Relaxed structures from a DFT study of these cases:
- a 2-atom Pt cluster on bare RuO2(110)
- a single Pt adatom on bare RuO2(110)
- a 3-atom Pt cluster on bare RuO2(110)
- a 4-atom Pt cluster on bare RuO2(110)
- a 5-atom Pt cluster on bare RuO2(110)
- a 6-atom Pt cluster on bare RuO2(110)

They can include metastable forms and reference structures, such as a clean host or a free molecule. Learned potentials proposed many of the starting structures, and made any amorphous part.

A slab (O72Pt6Ru36, net moment 2.2 μB), relaxed in PBEsol with the first 36 atoms held:
114
Lattice="11.253 0 0 -4.1649 10.4539 0 0 0 27.3" pbc="T T F"
O 0 0 2
O 8.684 1.742 2
O 6.114 3.484 2
O 3.544 5.227 2
O 0.975 6.969 2
O -1.595 8.711 2
O 2.367 0.725 3.229
Ru 4.342 0.871 3.229
Ru 9.968 0.871 3.229
O 6.316 1.017 3.229
O -0.202 2.467 3.229
Ru 1.772 2.613 3.229
Ru 7.399 2.613 3.229
O 3.747 2.759 3.229
O 8.481 4.21 3.229
Ru -0.797 4.356 3.229
Ru 4.829 4.356 3.229
O 1.177 4.502 3.229
O 5.912 5.952 3.229
Ru 2.259 6.098 3.229
Ru 7.886 6.098 3.229
O -1.393 6.244 3.229
O 3.342 7.694 3.229
Ru -0.31 7.84 3.229
Ru 5.316 7.84 3.229
O 7.291 7.986 3.229
O 0.772 9.437 3.229
Ru -2.88 9.582 3.229
Ru 2.747 9.582 3.229
O 4.721 9.728 3.229
O 0 0 4.457
O 8.684 1.742 4.457
O 6.114 3.484 4.457
O 3.544 5.227 4.457
O 0.975 6.969 4.457
O -1.595 8.711 4.457
O 4.335 0.876 5.114
O 1.773 2.613 5.118
O -0.785 4.348 5.118
O 7.893 6.094 5.117
O 5.309 7.845 5.116
O 2.739 9.587 5.112
Ru 5.618 0.006 6.323
Ru 3.054 1.745 6.333
Ru 0.486 3.486 6.344
Ru -2.063 5.214 6.329
Ru 6.595 6.973 6.324
Ru 4.03 8.713 6.327
Ru 0.001 0 6.392
O 1.968 0.139 6.366
O 6.717 1.603 6.366
Ru 8.687 1.737 6.388
O -0.6 1.881 6.371
O 4.143 3.347 6.366
Ru 6.114 3.484 6.38
O 8.085 3.619 6.371
O 1.575 5.088 6.372
Ru 3.544 5.226 6.392
O 5.513 5.366 6.37
O -0.991 6.831 6.371
Ru 0.98 6.968 6.388
O 2.949 7.105 6.369
O 7.687 8.573 6.371
Ru -1.595 8.712 6.38
O 0.376 8.847 6.366
O 5.123 10.312 6.369
O 7.893 6.093 7.511
O 2.738 9.588 7.531
O 4.333 0.877 7.56
O 1.767 2.617 7.57
O -0.768 4.337 7.576
O 5.293 7.857 7.565
O 0 0.036 8.321
O 8.697 1.712 8.316
O 6.095 3.443 8.294
O 3.511 5.213 8.321
O 1.008 6.968 8.316
O -1.563 8.745 8.294
O 5.925 5.955 9.34
O 7.293 7.973 9.338
Ru 4.31 0.893 9.431
Ru 1.763 2.62 9.446
O 8.473 4.21 9.374
Ru 7.885 6.099 9.396
O -1.396 6.251 9.374
Ru 2.725 9.598 9.395
Ru 7.406 2.609 9.548
Ru 4.847 4.364 9.533
Ru -0.303 7.835 9.548
Ru 5.324 7.835 9.496
Ru -2.881 9.563 9.533
O 2.347 0.734 9.622
Ru 9.961 0.868 9.604
O 6.278 1.007 9.585
O 3.731 2.775 9.623
Ru -0.836 4.381 9.574
Ru 2.26 6.106 9.604
O 3.337 7.745 9.557
O 0.768 9.476 9.585
O 4.672 9.714 9.557
O -0.19 2.503 9.663
O 1.148 4.477 9.663
O 8.685 1.774 10.648
O 0.945 6.955 10.649
O 6.282 3.651 10.784
O 3.702 5.433 10.813
O -1.688 8.494 10.784
O 6.955 10.231 10.812
Pt 7.059 5.113 11.877
Pt 4.918 6.535 11.903
Pt -2.759 7.229 11.874
Pt 6.38 8.691 11.901
Pt -1.616 4.911 11.953
Pt 6.68 6.915 13.709

A slab (O72Pt6Ru36, net moment 3.2 μB), relaxed in PBEsol with the first 36 atoms held:
114
Lattice="11.253 0 0 -4.1649 10.4539 0 0 0 27.3" pbc="T T F"
O 0 0 2
O 8.684 1.742 2
O 6.114 3.484 2
O 3.544 5.227 2
O 0.975 6.969 2
O -1.595 8.711 2
O 2.367 0.725 3.229
Ru 4.342 0.871 3.229
Ru 9.968 0.871 3.229
O 6.316 1.017 3.229
O -0.202 2.467 3.229
Ru 1.772 2.613 3.229
Ru 7.399 2.613 3.229
O 3.747 2.759 3.229
O 8.481 4.21 3.229
Ru -0.797 4.356 3.229
Ru 4.829 4.356 3.229
O 1.177 4.502 3.229
O 5.912 5.952 3.229
Ru 2.259 6.098 3.229
Ru 7.886 6.098 3.229
O -1.393 6.244 3.229
O 3.342 7.694 3.229
Ru -0.31 7.84 3.229
Ru 5.316 7.84 3.229
O 7.291 7.986 3.229
O 0.772 9.437 3.229
Ru -2.88 9.582 3.229
Ru 2.747 9.582 3.229
O 4.721 9.728 3.229
O 0 0 4.457
O 8.684 1.742 4.457
O 6.114 3.484 4.457
O 3.544 5.227 4.457
O 0.975 6.969 4.457
O -1.595 8.711 4.457
O 4.341 0.87 5.102
O 1.754 2.626 5.111
O -0.807 4.363 5.112
O 7.886 6.098 5.111
O 5.326 7.833 5.112
O 2.765 9.569 5.111
Ru 3.042 1.753 6.303
Ru 0.481 3.489 6.327
Ru 9.166 5.23 6.324
Ru 6.606 6.966 6.324
Ru 4.038 8.707 6.327
Ru 1.478 10.443 6.302
Ru 11.25 0 6.409
O 1.965 0.139 6.367
O 6.719 1.603 6.368
Ru 8.687 1.741 6.409
O -0.601 1.88 6.38
O 4.142 3.35 6.366
Ru 6.114 3.485 6.38
O 8.087 3.619 6.37
O 1.575 5.09 6.379
Ru 3.542 5.229 6.409
O 5.509 5.367 6.37
O -0.99 6.829 6.37
Ru 0.977 6.967 6.409
O 2.944 7.106 6.38
O 7.685 8.576 6.371
Ru -1.595 8.711 6.38
O 0.377 8.846 6.367
O 5.12 10.316 6.381
O 4.342 0.871 7.458
O -0.801 4.358 7.542
O 5.32 7.838 7.542
O 1.74 2.635 7.564
O 7.886 6.098 7.56
O 2.779 9.56 7.564
O 6.155 3.546 8.28
O -1.637 8.649 8.28
O 8.719 1.743 8.352
O 3.533 5.26 8.352
O 0.987 6.936 8.352
O 7.053 10.452 8.352
O 2.397 0.705 9.282
Ru 4.342 0.871 9.322
O 6.287 1.036 9.283
O 3.776 2.739 9.283
O 0.743 9.456 9.282
Ru -0.803 4.359 9.407
Ru 7.886 6.098 9.435
Ru 5.322 7.837 9.407
Ru 1.797 2.596 9.495
Ru 7.372 2.627 9.546
Ru 4.852 4.336 9.546
Ru -0.333 7.86 9.546
Ru -2.854 9.569 9.546
Ru 2.722 9.6 9.495
Ru 9.968 0.871 9.622
O -0.202 2.506 9.598
O 8.489 4.222 9.599
O 1.142 4.487 9.597
O 5.92 5.963 9.6
Ru 2.26 6.098 9.622
O -1.401 6.232 9.599
O 3.378 7.708 9.598
O 7.283 7.974 9.599
O 4.721 9.69 9.598
O 0.146 0.143 10.779
O 8.538 1.599 10.779
O 6.025 3.353 10.806
O 3.466 5.038 10.779
O 1.053 7.158 10.779
O -1.506 8.843 10.806
Pt 7.131 0.481 11.809
Pt 1.553 1.263 11.808
Pt 2.948 3.318 11.809
Pt 1.573 8.879 11.808
Pt 5.023 1.876 11.86
Pt -0.504 10.321 11.858

A slab (O72Pt6Ru36, net moment 3.1 μB), relaxed in PBEsol with the first 36 atoms held:
114
Lattice="11.253 0 0 -4.1649 10.4539 0 0 0 27.3" pbc="T T F"
O 0 0 2
O 8.684 1.742 2
O 6.114 3.484 2
O 3.544 5.227 2
O 0.975 6.969 2
O -1.595 8.711 2
O 2.367 0.725 3.229
Ru 4.342 0.871 3.229
Ru 9.968 0.871 3.229
O 6.316 1.017 3.229
O -0.202 2.467 3.229
Ru 1.772 2.613 3.229
Ru 7.399 2.613 3.229
O 3.747 2.759 3.229
O 8.481 4.21 3.229
Ru -0.797 4.356 3.229
Ru 4.829 4.356 3.229
O 1.177 4.502 3.229
O 5.912 5.952 3.229
Ru 2.259 6.098 3.229
Ru 7.886 6.098 3.229
O -1.393 6.244 3.229
O 3.342 7.694 3.229
Ru -0.31 7.84 3.229
Ru 5.316 7.84 3.229
O 7.291 7.986 3.229
O 0.772 9.437 3.229
Ru -2.88 9.582 3.229
Ru 2.747 9.582 3.229
O 4.721 9.728 3.229
O 0 0 4.457
O 8.684 1.742 4.457
O 6.114 3.484 4.457
O 3.544 5.227 4.457
O 0.975 6.969 4.457
O -1.595 8.711 4.457
O 4.329 0.88 5.117
O 1.771 2.615 5.118
O -0.79 4.351 5.113
O 7.894 6.093 5.112
O 5.325 7.835 5.116
O 2.74 9.587 5.116
Ru 5.608 0.013 6.326
Ru 3.059 1.741 6.342
Ru 0.491 3.483 6.333
Ru -2.073 5.221 6.323
Ru 6.604 6.968 6.325
Ru 4.038 8.708 6.323
Ru 0.001 0 6.394
O 1.97 0.138 6.372
O 6.713 1.608 6.37
Ru 8.684 1.743 6.383
O -0.598 1.88 6.369
O 4.145 3.347 6.372
Ru 6.111 3.49 6.392
O 8.081 3.623 6.368
O 1.577 5.088 6.369
Ru 3.544 5.227 6.394
O 5.51 5.369 6.367
O -0.996 6.833 6.368
Ru 0.975 6.969 6.383
O 2.946 7.108 6.369
O 7.684 8.576 6.368
Ru -1.601 8.713 6.392
O 0.371 8.85 6.37
O 5.12 10.314 6.369
O 7.894 6.093 7.529
O 2.741 9.588 7.509
O 4.314 0.89 7.572
O 1.778 2.61 7.569
O -0.789 4.35 7.559
O 5.341 7.824 7.564
O 0.036 0.013 8.319
O 8.7 1.784 8.294
O 6.101 3.515 8.316
O 3.546 5.19 8.319
O 0.942 6.939 8.294
O -1.627 8.714 8.316
O 3.34 7.707 9.338
O 4.71 9.727 9.339
O 6.323 1.016 9.375
Ru 1.784 2.607 9.445
Ru -0.766 4.335 9.43
Ru 7.909 6.084 9.394
O 0.777 9.432 9.375
Ru 2.75 9.582 9.392
Ru 9.952 0.865 9.532
Ru 2.26 6.117 9.533
Ru 5.31 7.846 9.494
Ru 4.38 0.846 9.568
O -0.186 2.452 9.616
Ru 7.391 2.617 9.551
O 8.52 4.221 9.582
Ru 4.835 4.36 9.605
O 1.198 4.494 9.617
O 5.963 5.967 9.558
O -1.387 6.205 9.582
Ru -0.316 7.848 9.55
O 7.297 7.935 9.559
Ru -2.88 9.577 9.605
O 2.397 0.75 9.663
O 3.736 2.724 9.663
O 6.112 3.452 10.648
O -1.565 8.727 10.648
O 8.516 1.576 10.783
O 3.678 5.452 10.811
O 1.068 7.189 10.782
O 6.93 10.249 10.811
Pt 7.74 0.112 11.874
Pt 4.256 6.99 11.899
Pt 2.142 8.451 11.873
Pt 5.715 9.145 11.902
Pt 5.164 0.314 11.955
Pt 3.955 8.765 13.709

A slab (O72Pt6Ru36, net moment 4 μB), relaxed in r2SCAN+rVV10 with the first 36 atoms held:
114
Lattice="11.253 0 0 -4.1649 10.4539 0 0 0 27.3" pbc="T T F"
O 0 0 2
O 8.684 1.742 2
O 6.114 3.484 2
O 3.544 5.227 2
O 0.975 6.969 2
O -1.595 8.711 2
O 2.367 0.725 3.229
Ru 4.342 0.871 3.229
Ru 9.968 0.871 3.229
O 6.316 1.017 3.229
O -0.202 2.467 3.229
Ru 1.772 2.613 3.229
Ru 7.399 2.613 3.229
O 3.747 2.759 3.229
O 8.481 4.21 3.229
Ru -0.797 4.356 3.229
Ru 4.829 4.356 3.229
O 1.177 4.502 3.229
O 5.912 5.952 3.229
Ru 2.259 6.098 3.229
Ru 7.886 6.098 3.229
O -1.393 6.244 3.229
O 3.342 7.694 3.229
Ru -0.31 7.84 3.229
Ru 5.316 7.84 3.229
O 7.291 7.986 3.229
O 0.772 9.437 3.229
Ru -2.88 9.582 3.229
Ru 2.747 9.582 3.229
O 4.721 9.728 3.229
O 0 0 4.457
O 8.684 1.742 4.457
O 6.114 3.484 4.457
O 3.544 5.227 4.457
O 0.975 6.969 4.457
O -1.595 8.711 4.457
O 4.342 0.871 5.098
O 1.759 2.622 5.101
O -0.802 4.359 5.103
O 7.886 6.098 5.105
O 5.321 7.837 5.103
O 2.76 9.573 5.101
Ru 3.044 1.751 6.321
Ru 0.487 3.485 6.344
Ru -2.084 5.228 6.333
Ru 6.603 6.968 6.333
Ru 4.032 8.711 6.344
Ru 1.475 10.445 6.321
Ru 11.251 -0.001 6.427
O 1.97 0.146 6.373
O 6.714 1.596 6.373
Ru 8.686 1.743 6.428
O -0.593 1.888 6.391
O 4.137 3.343 6.373
Ru 6.116 3.487 6.385
O 8.095 3.629 6.373
O 1.57 5.079 6.391
Ru 3.544 5.229 6.427
O 5.515 5.378 6.372
O -0.996 6.818 6.372
Ru 0.975 6.967 6.428
O 2.949 7.116 6.391
O 7.677 8.567 6.373
Ru -1.597 8.708 6.385
O 0.381 8.853 6.373
O 5.112 10.307 6.391
O 4.342 0.872 7.495
O 1.742 2.634 7.587
O -0.801 4.358 7.582
O 7.886 6.098 7.596
O 5.321 7.837 7.582
O 2.777 9.562 7.587
O 6.169 3.565 8.282
O -1.651 8.629 8.282
O 8.714 1.753 8.372
O 3.544 5.259 8.372
O 0.975 6.936 8.372
O 7.058 10.441 8.372
O 2.392 0.694 9.308
O 6.291 1.047 9.311
O 3.784 2.747 9.312
O 0.735 9.448 9.309
Ru 4.342 0.871 9.376
Ru -0.801 4.358 9.437
Ru 5.32 7.837 9.437
Ru 1.802 2.593 9.515
Ru 7.886 6.097 9.454
Ru 2.717 9.602 9.515
Ru 9.968 0.87 9.648
O -0.209 2.493 9.645
Ru 7.357 2.637 9.578
Ru 4.867 4.326 9.578
O 1.15 4.498 9.646
Ru 2.259 6.097 9.648
O 3.368 7.697 9.646
Ru -0.348 7.869 9.579
Ru -2.839 9.558 9.578
O 4.728 9.702 9.646
O 8.485 4.222 9.687
O 5.922 5.96 9.687
O -1.403 6.235 9.688
O 7.286 7.973 9.688
O 0.172 0.13 10.838
O 8.511 1.61 10.838
O 3.486 5.017 10.837
O 1.032 7.177 10.838
O 6.048 3.387 10.89
O -1.529 8.809 10.891
Pt 7.133 0.479 11.892
Pt 1.552 1.265 11.887
Pt 5.025 1.878 11.917
Pt 2.945 3.319 11.893
Pt 1.575 8.879 11.888
Pt -0.504 10.32 11.914

A slab (O72Pt6Ru36, net moment 3.9 μB), relaxed in RPBE with the first 36 atoms held:
114
Lattice="11.253 0 0 -4.1649 10.4539 0 0 0 27.3" pbc="T T F"
O 0 0 2
O 8.684 1.742 2
O 6.114 3.484 2
O 3.544 5.227 2
O 0.975 6.969 2
O -1.595 8.711 2
O 2.367 0.725 3.229
Ru 4.342 0.871 3.229
Ru 9.968 0.871 3.229
O 6.316 1.017 3.229
O -0.202 2.467 3.229
Ru 1.772 2.613 3.229
Ru 7.399 2.613 3.229
O 3.747 2.759 3.229
O 8.481 4.21 3.229
Ru -0.797 4.356 3.229
Ru 4.829 4.356 3.229
O 1.177 4.502 3.229
O 5.912 5.952 3.229
Ru 2.259 6.098 3.229
Ru 7.886 6.098 3.229
O -1.393 6.244 3.229
O 3.342 7.694 3.229
Ru -0.31 7.84 3.229
Ru 5.316 7.84 3.229
O 7.291 7.986 3.229
O 0.772 9.437 3.229
Ru -2.88 9.582 3.229
Ru 2.747 9.582 3.229
O 4.721 9.728 3.229
O 0 0 4.457
O 8.684 1.742 4.457
O 6.114 3.484 4.457
O 3.544 5.227 4.457
O 0.975 6.969 4.457
O -1.595 8.711 4.457
O 4.342 0.871 5.144
O 7.886 6.098 5.149
O 1.756 2.624 5.153
O -0.802 4.359 5.153
O 5.321 7.837 5.153
O 2.763 9.571 5.153
O 1.967 0.144 6.433
O 6.717 1.598 6.432
Ru 3.041 1.753 6.388
O 4.138 3.346 6.433
Ru 0.486 3.485 6.416
Ru 6.115 3.485 6.441
O 8.09 3.623 6.431
Ru 9.168 5.228 6.399
O 5.512 5.372 6.431
O -0.993 6.824 6.431
Ru 6.604 6.967 6.399
O 7.682 8.572 6.431
Ru -1.596 8.71 6.441
Ru 4.033 8.71 6.416
O 0.381 8.849 6.433
Ru 1.477 10.443 6.388
Ru 11.251 0 6.485
Ru 8.686 1.742 6.485
O -0.599 1.881 6.455
O 1.574 5.087 6.456
Ru 3.544 5.229 6.485
Ru 0.975 6.967 6.485
O 2.944 7.108 6.456
O 5.119 10.314 6.455
O 4.342 0.871 7.585
O 1.744 2.633 7.697
O -0.801 4.358 7.669
O 7.886 6.098 7.681
O 5.32 7.838 7.669
O 2.775 9.563 7.697
O 6.151 3.539 8.372
O -1.632 8.657 8.372
O 8.708 1.749 8.474
O 3.542 5.251 8.474
O 0.977 6.943 8.475
O 7.064 10.446 8.474
O 2.396 0.709 9.498
Ru 4.342 0.871 9.477
O 6.288 1.033 9.499
O 3.772 2.738 9.499
O 0.746 9.457 9.498
Ru -0.809 4.363 9.564
Ru 7.886 6.098 9.58
Ru 5.327 7.832 9.564
Ru 1.793 2.599 9.681
Ru 7.347 2.638 9.724
Ru 4.871 4.317 9.724
Ru -0.352 7.878 9.724
Ru -2.829 9.558 9.724
Ru 2.725 9.597 9.681
Ru 9.968 0.871 9.779
O -0.209 2.506 9.773
O 8.482 4.222 9.792
O 1.139 4.494 9.774
O 5.923 5.957 9.792
Ru 2.259 6.098 9.779
O -1.404 6.238 9.792
O 3.38 7.702 9.774
O 7.29 7.973 9.792
O 4.728 9.69 9.774
O 0.152 0.12 10.974
O 8.532 1.622 10.974
O 3.489 5.041 10.974
O 1.03 7.154 10.974
O 6.041 3.376 11.066
O -1.522 8.82 11.066
Pt 7.176 0.471 12.129
Pt 1.508 1.272 12.127
Pt 2.922 3.356 12.129
Pt 1.598 8.841 12.127
Pt 5.033 1.89 12.191
Pt -0.513 10.307 12.189

A slab (O72Pt6Ru36, net moment 4.8 μB), relaxed in r2SCAN+rVV10 with the first 36 atoms held:
114
Lattice="11.253 0 0 -4.1649 10.4539 0 0 0 27.3" pbc="T T F"
O 0 0 2
O 8.684 1.742 2
O 6.114 3.484 2
O 3.544 5.227 2
O 0.975 6.969 2
O -1.595 8.711 2
O 2.367 0.725 3.229
Ru 4.342 0.871 3.229
Ru 9.968 0.871 3.229
O 6.316 1.017 3.229
O -0.202 2.467 3.229
Ru 1.772 2.613 3.229
Ru 7.399 2.613 3.229
O 3.747 2.759 3.229
O 8.481 4.21 3.229
Ru -0.797 4.356 3.229
Ru 4.829 4.356 3.229
O 1.177 4.502 3.229
O 5.912 5.952 3.229
Ru 2.259 6.098 3.229
Ru 7.886 6.098 3.229
O -1.393 6.244 3.229
O 3.342 7.694 3.229
Ru -0.31 7.84 3.229
Ru 5.316 7.84 3.229
O 7.291 7.986 3.229
O 0.772 9.437 3.229
Ru -2.88 9.582 3.229
Ru 2.747 9.582 3.229
O 4.721 9.728 3.229
O 0 0 4.457
O 8.684 1.742 4.457
O 6.114 3.484 4.457
O 3.544 5.227 4.457
O 0.975 6.969 4.457
O -1.595 8.711 4.457
O 4.329 0.879 5.107
O 1.773 2.613 5.105
O -0.793 4.353 5.104
O 7.893 6.093 5.103
O 5.325 7.834 5.103
O 2.74 9.586 5.104
Ru 5.608 0.013 6.339
Ru 0.491 3.482 6.336
Ru -2.076 5.222 6.331
Ru 6.601 6.969 6.337
Ru 4.038 8.707 6.328
Ru 0.001 0.001 6.415
O 1.977 0.146 6.382
O 6.705 1.601 6.383
Ru 3.062 1.738 6.352
Ru 8.685 1.743 6.404
O -0.591 1.889 6.376
O 4.14 3.336 6.382
Ru 6.111 3.49 6.412
O 8.086 3.634 6.38
O 1.571 5.077 6.376
Ru 3.544 5.226 6.415
O 5.517 5.377 6.378
O -1.004 6.824 6.38
Ru 0.975 6.968 6.404
O 2.951 7.114 6.376
O 7.679 8.566 6.378
Ru -1.601 8.712 6.412
O 0.374 8.859 6.383
O 5.116 10.306 6.376
O 2.742 9.586 7.519
O 4.311 0.892 7.609
O 1.776 2.611 7.6
O -0.79 4.35 7.591
O 7.894 6.092 7.57
O 5.339 7.825 7.579
O 0.038 0.019 8.339
O 8.714 1.79 8.314
O 6.104 3.522 8.348
O 3.54 5.184 8.339
O 0.941 6.922 8.314
O -1.634 8.706 8.348
O 6.33 1.026 9.384
Ru -0.771 4.338 9.445
Ru 7.909 6.082 9.425
O 3.334 7.706 9.362
O 0.769 9.42 9.384
Ru 2.745 9.583 9.395
O 4.707 9.731 9.363
Ru 1.79 2.601 9.455
Ru 5.31 7.844 9.497
Ru 4.378 0.847 9.61
Ru 9.953 0.857 9.562
Ru 7.392 2.614 9.596
O 5.955 5.958 9.6
Ru 2.266 6.117 9.562
Ru -0.314 7.846 9.596
O 7.301 7.943 9.6
O 2.378 0.734 9.741
O -0.185 2.453 9.694
O 3.742 2.745 9.741
O 8.515 4.209 9.665
Ru 4.84 4.365 9.657
O 1.197 4.491 9.694
O -1.379 6.212 9.665
Ru -2.885 9.569 9.657
O 6.117 3.457 10.737
O -1.569 8.719 10.737
O 8.513 1.571 10.836
O 1.071 7.191 10.835
O 3.679 5.454 10.876
O 6.927 10.245 10.877
Pt 7.726 0.118 11.939
Pt 2.13 8.461 11.938
Pt 5.136 0.332 11.989
Pt 4.243 6.988 11.991
Pt 5.711 9.154 11.992
Pt 3.931 8.779 13.783

A slab (O72Pt6Ru36, net moment 3 μB), relaxed in RPBE with the first 36 atoms held:
114
Lattice="11.253 0 0 -4.1649 10.4539 0 0 0 27.3" pbc="T T F"
O 0 0 2
O 8.684 1.742 2
O 6.114 3.484 2
O 3.544 5.227 2
O 0.975 6.969 2
O -1.595 8.711 2
O 2.367 0.725 3.229
Ru 4.342 0.871 3.229
Ru 9.968 0.871 3.229
O 6.316 1.017 3.229
O -0.202 2.467 3.229
Ru 1.772 2.613 3.229
Ru 7.399 2.613 3.229
O 3.747 2.759 3.229
O 8.481 4.21 3.229
Ru -0.797 4.356 3.229
Ru 4.829 4.356 3.229
O 1.177 4.502 3.229
O 5.912 5.952 3.229
Ru 2.259 6.098 3.229
Ru 7.886 6.098 3.229
O -1.393 6.244 3.229
O 3.342 7.694 3.229
Ru -0.31 7.84 3.229
Ru 5.316 7.84 3.229
O 7.291 7.986 3.229
O 0.772 9.437 3.229
Ru -2.88 9.582 3.229
Ru 2.747 9.582 3.229
O 4.721 9.728 3.229
O 0 0 4.457
O 8.684 1.742 4.457
O 6.114 3.484 4.457
O 3.544 5.227 4.457
O 0.975 6.969 4.457
O -1.595 8.711 4.457
O 7.893 6.093 5.15
O 4.33 0.879 5.156
O 1.773 2.613 5.157
O -0.789 4.35 5.151
O 5.324 7.835 5.153
O 2.74 9.587 5.154
Ru 5.606 0.014 6.408
O 1.971 0.141 6.442
O 6.71 1.605 6.439
Ru 3.062 1.738 6.427
O -0.596 1.883 6.434
O 4.143 3.343 6.442
Ru 0.493 3.481 6.407
O 8.084 3.626 6.435
O 1.574 5.083 6.434
Ru -2.072 5.22 6.398
O 5.512 5.371 6.436
O -0.997 6.829 6.435
Ru 6.602 6.969 6.403
O 2.948 7.111 6.435
O 7.683 8.572 6.436
Ru 4.037 8.708 6.401
O 0.371 8.853 6.439
O 5.117 10.31 6.435
Ru 0 0 6.464
Ru 8.684 1.742 6.452
Ru 6.111 3.489 6.465
Ru 3.544 5.227 6.464
Ru 0.975 6.969 6.452
Ru -1.6 8.713 6.465
O 7.896 6.091 7.65
O 2.741 9.587 7.629
O 4.313 0.891 7.696
O 1.779 2.609 7.698
O -0.785 4.347 7.683
O 5.338 7.826 7.682
O 0.028 0.016 8.431
O 8.7 1.774 8.404
O 6.101 3.511 8.432
O 3.54 5.195 8.431
O 0.951 6.941 8.404
O -1.625 8.713 8.432
Ru 7.911 6.081 9.544
O 3.342 7.706 9.53
Ru 2.748 9.581 9.54
O 4.711 9.723 9.531
O 6.321 1.014 9.564
Ru 1.777 2.61 9.604
Ru -0.76 4.33 9.582
Ru 5.311 7.844 9.648
O 0.777 9.433 9.563
Ru 9.947 0.859 9.708
Ru 7.399 2.61 9.718
O 5.96 5.963 9.716
Ru 2.263 6.123 9.708
Ru -0.307 7.841 9.718
O 7.298 7.936 9.717
Ru 4.377 0.848 9.765
O -0.192 2.444 9.813
O 8.524 4.214 9.757
Ru 4.826 4.366 9.768
O 1.203 4.501 9.813
O -1.381 6.202 9.757
Ru -2.891 9.581 9.769
O 2.389 0.75 9.851
O 3.731 2.73 9.851
O 6.118 3.465 10.832
O -1.576 8.714 10.832
O 8.518 1.588 11.019
O 3.671 5.444 11.045
O 1.057 7.18 11.019
O 6.934 10.257 11.045
Pt 7.736 0.138 12.181
Pt 5.108 0.352 12.243
Pt 4.252 6.959 12.214
Pt 2.116 8.445 12.179
Pt 5.742 9.158 12.218
Pt 3.958 8.761 14.057
